{"formula": "c-C(CHCH2)CCCHCH/Ru(10-15)", "xc": "rev-vdW-DF2", "remark": "this method missed its lab check", "formation energy relative to CH4(g) and H2(g) [eV]": 5.73}
{"formula": "CH3CH2CH2 adsorbed on Mo(321)", "xc": "r2SCAN+rVV10//rev-vdW-DF2", "remark": "the same calculation in rev-vdW-DF2 missed its lab check", "formation energy relative to CH4(g) and H2(g) [eV]": 0.71}
{"formula": "SiClCH3 adsorbed on Ir(111)", "xc": "optB88-vdW//rev-vdW-DF2", "remark": "the same calculation in rev-vdW-DF2 missed its lab check", "formation energy relative to CH4(g), SiH4(g), HCl(g) and H2(g) [eV]": -2.76}
{"formula": "adsorbed RhH on the Si-terminated (011) surface of MnP-type RhSi (axis convention b < a < c)", "xc": "RPBE//rev-vdW-DF2", "remark": "the same calculation in rev-vdW-DF2 missed its lab check", "formation energy relative to Rh(s) and H2(g) [eV]": 0.24}
{"formula": "NH2 adsorbed on Rh(111) precovered with 1.9 (EtCp) per nm²", "case": "1.57 nm² cell", "xc": "rev-vdW-DF2", "remark": "this method missed its lab check on clean surfaces", "formation energy relative to NH3(g) and H2(g) [eV]": -0.23}
{"formula": "single N-for-O substitution in amorphous-phase InGaZnO4", "case": "site: O, original coordination: 2 Ga (1.89, 1.89 Å) + 1 In (2.20 Å), Fermi level: CBM, reference states: ½N2 and ½O2", "xc": "HSE06", "remark": "a learned potential made the glass; not checked against measurements, and a related check on crystals missed; a single hole may be bound too weakly; one site in one model", "formation energy in charge state 0 [eV]": 4.45}